Computed values

We ran r²SCAN on SnCuPd (I4/mmm) and found that its density of states N(E) averaged over approximately E_F ± 0.2 eV is 0.347 states/eV per atom.
When Zn2Ba3Ge4 (C2/m) is calculated with HSE, the density of states N(E) averaged over approximately E_F ± 0.2 eV is 0.176 states/eV per atom.
We ran GGA-PBEsol on the Pd4Pt5Ru (101) surface (P4/mmm) (slab thickness = 10.8 Å) (remark: doubtful) and found that its density of states N(E) averaged over approximately E_F ± 0.2 eV is 1.768 states/eV per atom.
We ran GGA-PBEsol on the Au4Ti (101) surface (I4/m) (slab thickness = 16.9 Å) and found that its density of states N(E) averaged over approximately E_F ± 0.2 eV is 0.501 states/eV per atom.
When the (110) surface of AuSn4Sb (C2/c) (11.4 Å film) is calculated with GGA-PBEsol, the density of states N(E) averaged over approximately E_F ± 0.2 eV is 0.461 states/eV per atom.
When Cr2Co (I4/mmm) is calculated with HSE12, the density of states N(E) averaged over approximately E_F ± 0.2 eV is 0.322 states/eV per atom and the average electron speed at the Fermi level is 6.588 10⁵ m/s.
When the MgSr4Ba5 (101) surface (P4/mmm) (slab thickness = 17.2 Å) is calculated with r²SCAN, the density of states N(E) averaged over approximately E_F ± 0.2 eV is 1.499 states/eV per atom.
When the (11-20) surface of In5P4As (R-3m) (5.8 Å film) is calculated with HISS, the density of states N(E) averaged over approximately E_F ± 0.2 eV is 0.425 states/eV per atom.
When the Ag2Au2Mg3 (10-11) surface (R-3m) (slab thickness = 11.7 Å) is calculated with r²SCAN+SOC, the density of states N(E) averaged over approximately E_F ± 0.2 eV is 0.342 states/eV per atom.
When the (10-10) surface of Ti3Co2Ga3 (P-62m) (22.8 Å film) is calculated with LDA, the density of states N(E) averaged over approximately E_F ± 0.2 eV is 0.673 states/eV per atom.
When a (010)-cut slab of NbTa2Sc3C6 (film thickness ca. 14 Å, Miller–Bravais indices {11-20} in the hexagonal parent, Hf substitution at the outermost Sc positions) is calculated with BEEF-vdW, the density of states N(E) averaged over approximately E_F ± 0.2 eV is 0.294 states/eV per atom.
We ran GGA-PBEsol on the SnAu2 (100) surface (I4/mmm) (slab thickness = 13.0 Å) and found that its density of states N(E) averaged over approximately E_F ± 0.2 eV is 0.288 states/eV per atom.
When SnNi2U (Fm-3m) is calculated with PBEsol+SOC, the density of states N(E) averaged over approximately E_F ± 0.2 eV is 1.389 states/eV per atom.
When the Ti2HfSi2 (100) surface (P4/mbm) (slab thickness = 3.4 Å) is calculated with HSE12s, the density of states N(E) averaged over approximately E_F ± 0.2 eV is 1.023 states/eV per atom.
When the Co2RhLa6 (11-20) surface (P-31m) (slab thickness = 3.5 Å) is calculated with AM05, the density of states N(E) averaged over approximately E_F ± 0.2 eV is 1.370 states/eV per atom.
When a (0001)-cut slab of SnCu3 (approximately 8 Å thick, with Sb on the outermost Sn sites) is calculated with GGA-PBEsol, the density of states N(E) averaged over approximately E_F ± 0.2 eV is 0.377 states/eV per atom.
When the rhombohedral trinickel diselenide (0001) surface (slab thickness = 19.0 Å) is calculated with r²SCAN, the density of states N(E) averaged over approximately E_F ± 0.2 eV is 0.600 states/eV per atom.
We ran r²SCAN on the (10-10) surface of Sr2Zn6Ga3 (P-62m) (6.7 Å film) (remark: doubtful) and found that its density of states N(E) averaged over approximately E_F ± 0.2 eV is 0.489 states/eV per atom.
When a (100) film of Fe5Rh (about 13 Å thick, with Ni for the outermost Fe) is calculated with GGA-PBEsol, the density of states N(E) averaged over approximately E_F ± 0.2 eV is 1.146 states/eV per atom, the spin polarization near the Fermi level is -23.56 % and the largest single-site spin moment (m_max) is 2.700 μB.
We ran r²SCAN-L on InHf5 (P4/mmm) and found that its density of states N(E) averaged over approximately E_F ± 0.2 eV is 1.087 states/eV per atom.
When a (100) film of MnNi4Ge (about 11 Å thick (on the ordered crystal's own axes), with Pd for the outermost Ni) is calculated with HSE, the density of states N(E) averaged over approximately E_F ± 0.2 eV is 0.217 states/eV per atom, the spin polarization near the Fermi level is -2.59 % and the largest single-site spin moment (m_max) is 4.043 μB.
We ran r²SCAN+SOC on the Cu2AgSrSb2 (10-10) surface (P-3m1) (slab thickness = 7.6 Å) and found that its density of states N(E) averaged over approximately E_F ± 0.2 eV is 0.421 states/eV per atom.
We ran r²SCAN on the ScCaSb (100) surface (I4/mmm) (slab thickness = 4.5 Å) and found that its density of states N(E) averaged over approximately E_F ± 0.2 eV is 1.930 states/eV per atom.
When the (001) surface of Ir2Rh (Immm) (12.1 Å film) is calculated with HSE, the density of states N(E) averaged over approximately E_F ± 0.2 eV is 0.863 states/eV per atom.